Simulation summary

TbCoGe (space group Pnma)
functional: DFT-r2SCAN
Curie–Weiss temperature excluding 4f moments: -158 K

PrVGe3 (space group P6_3/mmc)
functional: DFT-r2SCAN
Curie–Weiss temperature excluding 4f moments: -370 K
magnon velocity (minimum): 110 km s⁻¹

pyrochlore Sm2Tc2O7
functional: DFT-r2SCAN
Curie–Weiss temperature excluding 4f moments: -251 K

Sr2TmReO6 (space group Fm-3m)
functional: DFT-r2SCAN
Curie–Weiss temperature excluding 4f moments: 194 K

HoFeC2 (space group Amm2)
functional: DFT-r2SCAN
remark: With all its spins parallel, the crystal lies 12 meV per spin above this order in r2SCAN, which is far less than in the model. So its spins don't follow the model, and none of these values can be relied on
Curie–Weiss temperature excluding 4f moments: 54 K

Ba2SmReO6 (space group Fm-3m)
functional: DFT-r2SCAN
remark: With all its spins parallel, the crystal lies 18 meV per spin above this order in r2SCAN, which is far more than in the model. So its spins don't follow the model, and none of these values can be relied on
Curie–Weiss temperature excluding 4f moments: 27 K

Dy2Co2Al (space group Immm)
functional: DFT-r2SCAN
Curie–Weiss temperature excluding 4f moments: 424 K